DFT results

Crystal  Space group  Case  Method  Remark  Result
reaction Ru(C2H5)Cp(CO)2* → Ru(C2H5)Cp(CO)* + CO* on Ru(0001) precovered with 1.9 (Cp) per nm²  -  supercell area of 1.59 nm²  optB88-vdW//rev-vdW-DF2  the same calculation in rev-vdW-DF2 missed its lab check on clean surfaces' barriers  activation energy from the adsorbed reactant 0.02 eV; energy of the activated complex relative to the reactant in the gas phase -2.69 eV; difference in gas-referenced transition-state energy between the covered and clean surfaces (covered − clean) -0.09 eV
cubic CoSi  P213  unsupported (100) film with a thickness of 1.1 nm, made, 20 atomic layers thick, both Co/Si surface layers 0.87 Å above the subsurface Co/Si layer as cut  PBEsol on rescaled r2SCAN geometries  functionals differ widely on its moments  max. site magnetic moment 0.00 μB
hydroxylated monoclinic HfO2(-111), with 2.3 terminal OH and 2.3 bridging OH per nm²  -  C atom (bonded to 3 H and In, and to Hf of the surface) of intact adsorbed InMe3, coverage 0.76 per nm²  r2SCAN ΔSCF on r2SCAN+rVV10 geometries  its lab check passed, but had no case like this  binding energy Eb of the carbon 1s level with respect to the vacuum level of the surface without adsorbates (calibrated to one measured line) 288.44 eV
silicon nitride wet-etch step in which H2O cleaves the Si-N bond of the model cluster Si(NH2)2(OH)-NH2 in aqueous solution  -  3 additional explicit water molecules, pure water, associative pathway, not the lowest one found  r2SCAN-D4/SMD//B3LYP-D4  this method missed its lab check; ωB97M-V's Si-N barriers are far below those from measured etch rates  ΔG‡(25 °C, largest rise from reactants or any earlier minimum) 43.9 kJ mol⁻¹
the reaction CuCl* + BH2* → Cu* + BH2Cl* on Cu(111)  -  -  rev-vdW-DF2  the saddle is only one stage's, and another may be higher; DFT didn't follow the whole path  dTS(Cu-Cl), breaking bond 2.22 Å; d(Cl–B) at the transition state for the incipient bond 2.64 Å; magnitude of the imaginary frequency at the transition state in the rigid-slab approximation 66 cm⁻¹; transition-state net Bader charge of the adsorbate -0.36 e; zero-point energy contribution to the forward activation barrier 0.01 eV
cubic Si  Fd-3m  (111) ISF  PBEsol on r2SCAN geometries  -  planar fault energy 34.5 mJ/m²
rutile-type TiO2 with 1 Sr on the Ti sublattice and 2 F on the O sublattice per 8-formula-unit cell  -  lowest-energy ordering found, stress-free Imm2 structure  PBEsol  not checked against measurements  wavenumber of the lowest-lying optic mode at the Brillouin-zone centre (24-atom cell, no LO–TO splitting) 42 cm⁻¹; frequency of the hardest optical Γ mode in the 24-atom cell with no LO-TO correction 837 cm⁻¹
CH3-functionalized a-SiO2 with 4.1 Si-CH3 sites per nm²  -  F atom (bonded to C of the surface) of reacted F2 (split into F (on Si) and CH3F (with CH3 from the slab, with no bond to the surface)), at a coverage of 0.69/nm²  r2SCAN ΔSCF on r2SCAN+rVV10 geometries  not checked against measurements; one small patch, and a learned potential made the glass; other products may be lower  F 1s binding energy shift relative to F bonded to F in gas-phase F2 -5.73 eV; initial-state contribution to the F 1s core-level shift relative to F bonded to F in gas-phase F2 -4.15 eV; final-state term of the F 1s CLS (ref. F bound to F in gas-phase F2) -1.58 eV
bare (100) surface of TiN  -  ordered monolayer of the thiol C12H26S (R-SH → RS* + ½ H2, R = dodecyl), molecules packed at 3.74 per nm², 1 to a cell  optB88-vdW on rev-vdW-DF2 geometries  not checked against measurements  ΔE_rxn per molecule (vs uncoated surface + gas, negative if favourable) -2.55 eV
interstitial H near the interface of amorphous Al2O3 on amorphous InGaZnO4  -  1.7 Å into the amorphous InGaZnO4 from interface 2, bonded to 1 O at charge +1, bonded to 1 In at charge -1, Fermi level at the VBM of amorphous InGaZnO4, against H2 molecules  r2SCAN  one site in one model; not checked against measurements  defect formation energy in charge state +1 -2.04 eV; defect formation energy in charge state -1 2.73 eV
cubic RuAl  Pm-3m  P interstitial, at 1 bar P2, assuming no compound formation  r2SCAN+rVV10 on rescaled r2SCAN geometries  not checked against measurements  log10 of the equilibrium concentration of dissolved P in atoms per host atom at 100 °C -28.9; log10 of the equilibrium concentration of dissolved P in atoms per host atom at 400 °C -18.3; log10 of the equilibrium concentration of dissolved P in atoms per host atom at 800 °C -13.3
fluorine interstitial defect in amorphous In-Ga-Zn oxide of metal composition In:Ga:Zn = 1:4:1  -  fluoride-type F with nearest neighbors Ga and Zn at 1.90 and 2.01 Å, defect in the -1 state  r2SCAN  a learned potential made the glass  highest defect-mode frequency in the harmonic, fixed-host approximation 451 cm⁻¹; Bader partial charge on that fluorine -0.80 e
Ti(N(CH3)2)2Cl2* + AlH(CH3)2* → Ti(N(CH3)2)2Cl* + AlH(CH3)2Cl* on the Al-terminated γ-TiAl(110) surface  -  -  harmonic transition-state theory on rev-vdW-DF2  this method missed its lab check on barriers; a bond is so stretched that an adsorbate may be little more than its pieces; the saddle is only one stage's, and another may be higher; DFT didn't follow the whole path  300 °C reverse rate constant per site at unit coverages, log10(k/s⁻¹) 5.9
amorphous Ga-Zn-O with Ga:Zn = 1:1  -  Ga atom (neighbours O at 1.81, 1.83, 1.85 and 1.86 Å; nearest metal Zn at 3.05 Å; 4.11 Å from the defect) at an O vacancy (charge +1; the missing O was bonded to 2 Ga and 1 Zn; nearest metals Ga at 1.9 Å, Zn at 2.2 Å, Ga at 2.9 Å, Ga at 3.0 Å and Ga at 3.6 Å)  r2SCAN  a learned potential made the glass; this form is never the stable one in HSE06  l = 0 component of the spin population in the atom's PAW augmentation sphere -0.001 electrons; p-orbital spin population in the atom's PAW sphere -0.002 electrons; spin-up minus spin-down d occupation in the atom's PAW sphere 0.001 electrons
Y-doped zinc-blende Al0.67Sc0.33N (8.33% of cations replaced)  -  zero pressure, one Al28Sc16Y4N48 SQS  HSE06 on r2SCAN+rVV10 geometries  not checked against measurements  energy above the wurtzite phase 135.7 meV per formula unit
neutral aqueous hydrolysis of the Si-O bond in the HSQ model cluster SiH(OSiH3)2-OSiH3  -  associative route in pure H₂O, 3 explicit waters in addition to the reactants  ωB97M-V/SMD//B3LYP-D4  this method missed its lab check  Gibbs free energy of the reactant complex relative to the separated reactants at 25 °C 26.7 kJ mol⁻¹; Gibbs energy of activation Δ‡G for TS1 measured from the isolated reactants (formation of the Si-O bond, 25 °C) 57.1 kJ mol⁻¹; ΔG(INT1, adduct) at 25 °C relative to separated reactants 56.5 kJ mol⁻¹; ΔG of the second intermediate vs. separated reactants (adduct, 25 °C) 86.0 kJ mol⁻¹; ΔG of the product complex vs. separated reactants (25 °C) 32.5 kJ mol⁻¹
aqueous conversion of [La(C2H4O7P2)(H2O)5]⁻ (square antiprismatic, singlet, ligand bound by 3 phosphoryl O, protonated at alcohol O) to [La(C2H5O7P2)(OH)(H2O)5]⁻ (square antiprismatic, singlet, ligand bound by 2 phosphoryl O, protonated at alcohol O and phosphoryl O)  -  balanced by liquid water; ligand, in any protonation state: 1-hydroxyethane-1,1-diphosphonate  ωB97M-V/SMD//B3LYP-D4 with 12 explicit outer waters and a learned potential's vibrations  not checked against measurements; unsure by about 10 kJ/mol  standard ΔG at 25 °C 21.0 kJ mol⁻¹
amorphous Ga-Zn-O with Ga:Zn = 1:2  -  metal with a share of the trapped electrons at an O vacancy (charge 0)  HSE06 ΔSCF on r2SCAN geometries  not checked against measurements; a learned potential made the glass; some sites include a lasting rearrangement of the glass  Ga 2p XPS binding-energy shift from the element's average in the defect-free film (mean over 9 Ga-occupied sites) -0.23 eV; lowest Ga 2p chemical shift from the mean gallium binding energy in the defect-free film (9 sites where the atom is gallium) -0.51 eV; Ga 2p core-level binding energy shift relative to the Ga average in the defect-free film (maximum over 9 sites where the atom is Ga) 0.05 eV; dispersion (1 s.d.) of gallium 2p core-level shifts among the 9 such sites occupied by gallium 0.19 eV
Bi single atom + V_S(top) + V_S(bottom), nearest pair, in free-standing 1T-ZrS2 monolayer  -  at its adsorption site  r2SCAN+rVV10  the spin state depends on the k-mesh  Hirshfeld spin population of Bi, N↑ − N↓ 0.01 μB; total spin moment of the cell 1 μB
cyclo[CH2CH2CH2CH2CH2CH2CH2CH2] adsorbate on PtSi(011) with Si termination (axes b < a < c)  -  -  RPBE//rev-vdW-DF2  the same calculation in rev-vdW-DF2 missed its lab check  adsorption energy ΔE_ads (exothermic negative) 0.34 eV; ΔE_form (ref. CH4(g) and H2(g)) 7.14 eV
diffusion of the pair of substitutional S and a vacancy on Al sites along the Σ3 (111)[1-10] symmetric tilt grain boundary in CsCl-type IrAl  -  -  r2SCAN  not checked against measurements  E_seg relative to the same defect in bulk IrAl (negative = bound) -0.06 eV
Si4O5N2 (amorphous)  -  one Cl2 molecule, closest guest–host pair Cl···O at 2.57 Å, in one cell's bottleneck, bounded by a ring of 8 Si, 3 N and 5 O and centred 2.13 Å from the nearest atom of the glass without the guest  r2SCAN+rVV10  not checked against measurements; a learned potential made the glass; for the intact gas, which may also react with the glass  overall permeation barrier along the optimal minimum-energy path (MEP) through the glass, referenced to the isolated gas species 4.25 eV; diffusion energy barrier ΔE_diff (top of the easiest pathway through the glass, with the lowest-energy site as zero) 4.21 eV; ΔZPE (permeation barrier) 0.06 eV
isolated system of one neutral krypton atom and one neutral palladium atom  -  lowest unrestricted SCF solution located  scalar-relativistic r2SCAN  -  ⟨S²⟩ at 1.3 Å 0.00; ⟨S²⟩ at 1.4 Å 0.00; ⟨S²⟩ at 1.5 Å 0.00; ⟨S²⟩ at 1.6 Å 0.00; ⟨S²⟩ at 1.8 Å 0.00; ⟨S²⟩ at 2 Å 0.00
otherwise hydrogen-covered (000-1) face of 4H-SiC with bilayer steps  -  reaction SiH3* + H* → SiH2* + H2(g) (elimination from an adsorbed fragment; the group's H leaves with the other site's H) at two neighbouring atoms of a step's edge (Si-SiH3 and Si-H), 2.62 nm² supercell  r2SCAN+rVV10  not checked against measurements  ΔE‡ 3.23 eV; activation energy of the reverse reaction starting from the adsorbed products 1.78 eV
gas-phase ion-pair formation e⁻ + SiMeF → SiF⁺ + CH3⁻ + e⁻  -  -  PBE0-D3(BJ)//ωB97X-D3(BJ)  not checked against measurements  thermochemical threshold at 0 K 10.72 eV
an isolated pair of neutral F and Sc atoms  -  lowest electronic state found, relative to the separate atoms  scalar-relativistic r2SCAN  not checked against measurements  pair potential V(r) at r = 0.4 Å 863.9 eV; pair potential V(r) at r = 0.45 Å 640.9 eV; pair potential V(r) at r = 0.5 Å 471.7 eV; pair potential V(r) at r = 0.6 Å 253.2 eV; pair potential V(r) at r = 0.7 Å 139.5 eV; pair potential V(r) at r = 0.8 Å 79.92 eV
[Pd(OH)3(H2O)]⁻ in aqueous solution  -  square-planar configuration, multiplicity 1  ωB97M-V/SMD//B3LYP-D4 with no outer waters  -  intrinsic atomic orbital (IAO) charge of the Pd atom 0.93 e; mean IAO charge of the hydroxo ligands -0.69 e; sum of IAO atomic charges over the coordinated water molecule 0.14 e; IAO charge on the most positive H 0.437 e
a-InGaZnO4 with interstitial F  -  site occupied as fluoride at defect charge -1, F bound 1.88 Å from Ga and 2.39 Å from In, electron chemical potential at the CBM, ½F2 reference state  DD-PBE0  a learned potential made the glass; not checked against measurements; one site in one model; includes a lasting rearrangement of the glass  formation energy in charge state -1 -3.75 eV
an isolated pair of neutral P and La atoms  -  lowest electronic state found, classical scattering by the repulsive part of the potential, by centre-of-mass energy  scalar-relativistic MP2  not checked against measurements; less sure, as one determinant describes the pair poorly  σm at 100 eV 4.66 Å²; σm at 300 eV 2.74 Å²; σm at 1000 eV 1.33 Å²
gaseous AlF(OH)  -  name: fluoro(hydroxo)aluminium  ωB97X-D3(BJ)  -  interatomic distance d(Al-F) 1.657 Å; interatomic distance d(Al-O) 1.698 Å; ∠F–Al–O 117 °
hydroxylated alpha-Al2O3 (0001) carrying 15.3 × 10¹⁴ bridging OH/cm²  -  band of the scissor of SiH2 bonded to Cl and O (mixed with the wag of SiH2 bonded to Cl and O; one mode per cell) at the reacting site after the step O-H* + SiH2Cl2 → O-SiH2Cl* + HCl, 1.4 nm² surface cell  r2SCAN+rVV10  the product may have lower forms  participation of the named motion in the band 57 %
gas-phase dissociative ionization e⁻ + SiMe(NH2) → Si(NH2)⁺ + CH3 + 2 e⁻  -  -  ωB97M-V//ωB97X-D3(BJ)  not checked against measurements  thermochemical threshold at 0 K 9.81 eV